First-principles data

Q: What does r2SCAN give for CaCe2Se2F4 [I4/mmm]?
A: The electrons per atom (filled shells, Ce 5d) is 1.3, the band centre from the valence band top (filled shells, Ce 5d) is -3.90 eV, the electrons per atom (filled shells, Ce 4f) is 1.2, the band centre from the valence band top (filled shells, Ce 4f) is -0.38 eV, the electrons per atom (filled shells, Se 4p) is 4.6 and the band centre from the valence band top (filled shells, Se 4p) is -2.68 eV.